First-principles data

We ran r²SCAN+rVV10 on monoclinic KNaMg2Cl6 (potassium sodium magnesium chloride) (C2/c) and found that its nearest neighbours (Mg–Cl) is 2.29 Å, its nearest neighbours (Na–Cl) is 2.70 Å and its nearest neighbours (K–Cl) is 3.00 Å. When triclinic As2 Mg2 O8 Sr1 (P-1) is calculated with HSE06 hybrid DFT, the theoretical least direct gap is 5.67 eV and the theoretical band gap with spin-orbit coupling is 5.66 eV. We ran r2SCAN meta-GGA on matlockite-type gadolinium oxychloride and found that its electrons per atom (filled shells, Gd 5d) is 1.2, its band centre from the valence band top (filled shells, Gd 5d) is -2.19 eV, its electrons per atom (filled shells, Gd 4f) is 7.1, its band centre from the valence band top (filled shells, Gd 4f) is -2.39 eV, its electrons per atom (filled shells, O 2p) is 4.8 and its band centre from the valence band top (filled shells, O 2p) is -1.45 eV. We ran r²SCAN+rVV10 on La3GaSb (P21/m) and found that its volume is 31.9 Å³ per atom. When Ti5InAl4 (P4/mmm) is calculated with r2SCAN meta-GGA, the theoretical band gap is 0.00 eV. We ran r²SCAN+rVV10 on C15H18N2O2S (P-1) and found that its volume is 9.4 Å³ per atom. When triclinic CaBr2·4H2O (P-1) is calculated with r²SCAN+rVV10, the electron density of states mass is 0.38 m_e, the effective density of conduction states at 300 K is 6e+18 per cm³, the distance to the next conduction band is 1.31 eV, the hole mass is 2.4 m_e, the hole density of states mass is 4.5 m_e and the effective density of valence states at 300 K is 2.4e+20 per cm³. We ran r2SCAN meta-GGA on orthorhombic Gd2Mg3Ni2 intermetallic (Cmmm) and found that its bulk modulus is 53 GPa. When orthorhombic Hf2CuAl intermetallic (Amm2) is calculated with r2SCAN meta-GGA, the reflectance (450 nm) is 38 %, the reflectance (550 nm) is 45 %, the reflectance (633 nm) is 48 % and the reflectance (650 nm) is 49 %. When monoclinic Al1 Cu1 O8 S2 (C2/m) is calculated with r2SCAN meta-GGA, the gap slope with pressure is -139 meV/GPa, the theoretical gap slope with log volume is 3.05 eV, the theoretical least direct gap slope with log volume is 2.51 eV and the hydrostatic bulk modulus is 22.0 GPa. We ran r²SCAN+U+rVV10 on monoclinic Br2 Co1 F2 Tl2 (C2/m) and found that its electron mass within layers is 12 m_e, its electron density of states mass is 13 m_e, its effective density of conduction states at 300 K is 1.2e+21 per cm³, its distance to the next conduction band of its spin is 0.41 eV, its hole mass is 1.1 m_e and its hole mass within layers is 0.92 m_e. We ran r2SCAN meta-GGA on trigonal Au3 C6 Cd1 K1 N6 (P312) and found that its bulk over shear modulus is 3.31, its longitudinal sound speed is 2.98 km/s, its transverse sound speed is 1.38 km/s, its mean sound speed is 1.56 km/s, its Debye temperature is 172 K and its minimum lattice thermal conductivity is 0.44 W/(m K). When RbBa2Mn2F11 (I4/mmm) is calculated with r²SCAN+U, the distance to the next valence band of its spin is 0.00 eV. We ran r²SCAN+U shifted to the HSE06 gap on rhombohedral MgNiTi2O6 (magnesium nickel titanium oxide) (R3) and found that its onset of direct absorption at 1 per μm is 4.58 eV, its theoretical onset above band gap is 0.01 eV, its onset of direct absorption at 10 per μm is 4.79 eV, its direct absorption at 589 nm is 0.00 per μm and its efficiency of an ideal solar cell 0.5 μm thick by direct absorption is 0.0 %. We ran r2SCAN meta-GGA on CaScMg4 (C2/m) and found that its states at the Fermi level is 0.59 per eV per atom. When tetragonal NiMnSe2 (nickel manganese selenide) (P-4m2) is calculated with r²SCAN+rVV10, the site moments (Ni) is -0.82 μB, the site moments (Mn) is 3.78 μB and the site moments (Se) is -0.11 μB. When monoclinic Na4Cd3(CO3)4(OH)2 (P2_1/c) is calculated with r²SCAN+rVV10, the electron mass (at 3° from the normal to the ab plane) is 0.54 m_e, the electron mass (along b) is 0.64 m_e and the electron mass (at 3° from a) is 0.94 m_e. We ran r2SCAN meta-GGA on tetragonal AgCd2GaO4 (silver cadmium gallium oxide) (I-42m) and found that its colour CIELAB (L*) is 44, its colour CIELAB (a*) is 0.00, its colour CIELAB (b*) is 2 and its colour CIELAB (C*) is 2. We ran r2SCAN meta-GGA on Y4P2SeS (P2/m) and found that its shear modulus is 59.1 GPa, its Young's modulus is 145 GPa, its Poisson ratio is 0.23, its density is 4.82 g/cm³, its hydrostatic bulk modulus is 88.7 GPa and its universal anisotropy index is 0.65. We ran r2SCAN meta-GGA on tetragonal ScZnGa5 intermetallic (P4/mmm) and found that its bulk modulus is 73 GPa. We ran HSE06 hybrid DFT on monoclinic Ge1 Se3 Te2 Y6 (C2/m) and found that its theoretical band gap is 0.00 eV. When KH4F5 (I41/a) is calculated with r2SCAN meta-GGA, the shear modulus is 6.8 GPa, the Young's modulus is 17.6 GPa, the Poisson ratio is 0.30, the density is 1.86 g/cm³, the hydrostatic bulk modulus is 14.4 GPa and the universal anisotropy index is 0.35. Measurements on it find a density of 1.7 g/cm³ (scheelite type, single crystal, X-ray density, single-crystal X-ray diffraction). When orthorhombic LiAc2NpS5 (lithium actinium neptunium sulfide) (Cmc2_1) is calculated with r2SCAN meta-GGA, the net magnetic moment is 0.00 μB per atom. When rhombohedral LuCu3S3 (lutetium copper sulfide) (R-3) is calculated with r2SCAN meta-GGA, the hole mass (in the ab plane) is 0.56 m_e and the hole mass (along c) is 1.4 m_e. When monoclinic Fe3V5O16 (iron vanadium oxide) (P2) is calculated with r²SCAN+U, the electrons per atom (filled shells, Fe 3d) is 5.6, the band centre from the Fermi level (filled shells, Fe 3d) is -7.29 eV, the electrons per atom (filled shells, V 3d) is 2.9, the band centre from the Fermi level (filled shells, V 3d) is -4.89 eV, the electrons per atom (filled shells, O 2p) is 4.9 and the band centre from the Fermi level (filled shells, O 2p) is -4.45 eV. When tetragonal SrPa2Se5 (strontium protactinium selenide) (I4/mcm) is calculated with r²SCAN+rVV10, the states at the Fermi level is 0.41 per eV per atom. When rhombohedral Lu6RuO12 (lutetium ruthenium oxide) (R-3) is calculated with r2SCAN meta-GGA, the states at the Fermi level is 0.49 per eV per atom. We ran HSE06 hybrid DFT on triclinic Na4Cr3UO14 (sodium chromium uranium oxide) (P-1) and found that its theoretical band gap is 3.86 eV. We ran r2SCAN meta-GGA on cubic YMgZnIn intermetallic (F-43m) and found that its interband ε2 (0.5 eV) is 96, its interband ε2 (0.75 eV) is 82, its interband ε2 (1 eV) is 51, its interband ε2 (1.25 eV) is 19, its interband ε2 (1.5 eV) is 12 and its interband ε2 (2 eV) is 27. When Sr2DyCu2GaO7 (Ima2) is calculated with HSE06 hybrid DFT (remark: 4f moments left out), the sizes of the largest moments within atomic spheres (Cu) is 0.68 μB. We ran r²SCAN+rVV10 on C16H16N2O2S (P-1) and found that its volume is 9.4 Å³ per atom. We ran r²SCAN+U on monoclinic Cs2NpV3F12 (cesium neptunium vanadium fluoride) (C2/m) and found that its electrons per atom (filled shells, Cs 5p) is 6.0, its band centre from the Fermi level (filled shells, Cs 5p) is -9.37 eV, its electrons per atom (filled shells, Np 6d) is 0.9, its band centre from the Fermi level (filled shells, Np 6d) is -7.12 eV, its electrons per atom (filled shells, Np 5f) is 4.2 and its band centre from the Fermi level (filled shells, Np 5f) is -1.04 eV.